DFT results

- Hf2Fe2IrRhAlIn in I212121: r²SCAN mean nearest-neighbour (NN) distance of indium for a coordination number of 8 2.747 Å